First-principles data

According to DFT (PBEsol), Nb$_2$S$_5$ [P2/m] (at 4 GPa) has a V/N of 22.3 A^3/atom.
According to GW (G₀W₀@PBE), tetragonal rutile SnO$_2$ has a theoretical bandgap energy of 1.75 eV. Measurements on it find a band gap of 3.6 eV (n-type).